[PBEsol ΔSCF on r2SCAN+rVV10 geometries] α-cristobalite SiO2(101) surface with 4.9 single silanol groups per nm², surface O atom (bonded to Si, and to Hf of the adsorbate; 0.3 Å below the adsorbate-free surface's top heavy atom) beside the adsorbed product of the step O-HfCl3* + HCOOH → O-HfCl2(O2CH)* + HCl (earlier: HfCl4 binds at O-H and loses Cl as HCl), coverage 0.61 per nm² (remark: its lab check passed, but had no case like this; the product may have lower forms): O 1s binding energy (referenced to the vacuum level of the adsorbate-free surface, calibrated to one measured line) = 537.20 eV, O 1s binding energy shift relative to the substrate peak = -0.74 eV